{"formula": "Ba4PtOI2", "sg": "P2/m", "xc": "r2SCAN", "avg. NN distance at the O site (6 neighbors) [angstrom]": 2.902}